Calculated properties

Q: What does PBE give for the (11$\bar{2}$0) CuInSSe surface [R3m, No. 160] (6.0 Å film)?
A: The electron affinity is 4.52 eV.

Q: What does LDA give for a sheet of Zn2In2S5 [P63mc] (1 layer) (remark: doubtful)?
A: The work function is 3.98 eV.

Q: What does rev-vdW-DF2 give for a 2D slab of Cu$_2$ReBr$_6$ [R$\bar{3}$, No. 148] (2 layers)?
A: The cleavage energy is 0.27 J/m2.

Task: estimate the r2SCAN result for the (11$\bar{2}$0) Ba$_2$PtAuAs$_2$ surface [P$\bar{6}$m2, No. 187] (8.9 Å film).
Answer: density of states within about 0.2 eV of the Fermi level 0.563 states/eV per atom

Task: estimate the rev-vdW-DF2 result for the (11$\bar{2}$0) epsilon-Hf$_3$N$_2$ surface (9.6 Å film) (remark: doubtful: it includes the strain energy of another functional's geometry).
Answer: surface energy 2.81 J/m2

Q: What does PBE give for the (110) surface of chalcopyrite CuInSe2 [I-42d] (6.1 Å film)?
A: The electron affinity is 4.21 eV.
When CuInSe2 (I-42d) is measured, the electron affinity is 4.6 eV.

Task: estimate the PBE result for substitutional Rb on the Cs site (RbCs) in vacancy-ordered double perovskite cesium chlorostannate [Fm$\bar{3}$m, No. 225] (1 in 8).
Answer: calculated widest gap near the Fermi level 2.651 eV and calculated gap between filled and empty levels 2.651 eV
As measured, undoped Cs2SnCl6 (vacancy-ordered double perovskite, Fm-3m) has a band gap of 3.9 eV.

Q: What does HSE06 give for the (11$\bar{2}$0) Al$_3$P$_2$As surface [P3m1, No. 156] (7.8 Å film)?
A: The calculated smallest direct gap is 2.144 eV.